First-principles data

Crystal & Symmetry & Method & Result \\
\hline
MgBeSiS4 & I-4 & time-dependent r²SCAN & main peak of electron energy loss by TDDFT 19.3 eV \\
Ba3Ta4O12 & Im-3m & DFT-r2SCAN & net moment 0.0 μB/atom \\
In2ZrS5 & P-3m1 & r²SCAN+rVV10 & net moment 0.0 μB/atom \\
NiGa2S4 & P-3m1 & r²SCAN+rVV10 & bulk modulus 46 GPa \\